Computed values

Compound	System	Functional	Remark	Harm. freq. [1/cm]
α-cristobalite SiO2(101) surface with 4.9 single silanol groups per nm²	band of the wag of CH2 bonded to two C (mixed with the wag of CH2 bonded to C and N; bend of OH bonded to Si; the higher in wavenumber of 2 such; one mode per cell) at the reacting site after the step O-H* + SiMe3(NC4H8) → O-SiMe2(NC4H8)* + CH4, simulation cell of 1.6 nm²	rev-vdW-DF2	such values missed their lab check in r2SCAN+rVV10; the product may have lower forms	1279